DFT results

* Li₂Al (Cmmm): PET-OMAD-S (machine-learned potential) volume 16.1 Å³/atom
* LaSnC (P4/nmm): MACE-MPA-0 (machine-learned potential) volume 24.0 Å³/atom
* Y₂IrCuC (P4/mmm): PBEsol volume 18.3 Å³/atom
* CaBi₂O₆ (P3̄1m), +0.5% (0001) biaxial strain: r2SCAN volume 14.8 Å³/atom